Calculated properties

Compound & Case & Method & Zero-point correction to the activation barrier from the adsorbed state [eV] & Zero-point energy correction to the transition-state energy, relative to the separated reactants [eV] & ZPE correction to the co-adsorption energy of the two molecules in the pre-reaction state [eV] & Zero-point contribution to the reaction energy with reactants and products both at infinite separation [eV] \\
\hline
Si(111), with one H on each top Si atom & etch step (*Si)GeH2Cl + HF(g) + H2O(g) → *SiH + GeH2ClF(g) + H2O(g) (HF breaking the last Ge-Si back bond, with H2O as the proton's relay), 1.15 nm² cell & r2SCAN+rVV10 & 0.00 & 0.16 & 0.16 & 0.01 \\